We ran HSE06 with r²SCAN's spin-orbit shift on CaFI on SnSe2 and found that its calculated band gap E<sub>g</sub> of SnSe<sub>2</sub> is 1.45 eV and its calculated band gap E<sub>g</sub> of CaFI is 5.25 eV.
When the MoSe<sub>2</sub>/WTeSe vdW heterojunction is calculated with HSE06 with r²SCAN's spin-orbit shift, the calculated band gap E<sub>g</sub> of WTeSe is 1.49 eV and the calculated band gap E<sub>g</sub> of MoSe<sub>2</sub> is 1.79 eV.
We ran HSE06 with r²SCAN's spin-orbit shift on the MoSTe/PbI<sub>2</sub> vdW heterojunction and found that its calculated band gap E<sub>g</sub> of PbI<sub>2</sub> is 2.54 eV and its calculated band gap E<sub>g</sub> of MoSTe is 1.49 eV.
When CaFI on arsenene is calculated with HSE06 with r²SCAN's spin-orbit shift, the calculated band gap E<sub>g</sub> of arsenene is 2.12 eV and the calculated band gap E<sub>g</sub> of CaFI is 5.25 eV.
We ran HSE06 with r²SCAN's spin-orbit shift on the Mg(OH)<sub>2</sub>/SnS vdW heterojunction and found that its calculated band gap E<sub>g</sub> of SnS is 2.13 eV and its calculated band gap E<sub>g</sub> of Mg(OH)<sub>2</sub> is 4.69 eV.
When the SrFI/WTeS vdW heterojunction is calculated with HSE06 with r²SCAN's spin-orbit shift, the calculated band gap E<sub>g</sub> of WTeS is 1.65 eV and the calculated band gap E<sub>g</sub> of SrFI is 5.42 eV.
We ran HSE06 with r²SCAN's spin-orbit shift on BiI3 on WSe2 and found that its calculated band gap E<sub>g</sub> of WSe<sub>2</sub> is 1.72 eV and its calculated band gap E<sub>g</sub> of BiI<sub>3</sub> is 2.16 eV.
We ran HSE06 with r²SCAN's spin-orbit shift on the InOCl/GeI<sub>2</sub> vdW heterojunction and found that its calculated band gap E<sub>g</sub> of GeI<sub>2</sub> is 2.66 eV and its calculated band gap E<sub>g</sub> of InOCl is 4.25 eV.